Compound  Space group  Theory  Remark  Mixing energy relative to CaO2 and CaS2 in the Immm structure [meV/atom]
CaSO  Imm2  RPA@r2SCAN  doubtful: the cell and its end members may not have kept one structure  -64.70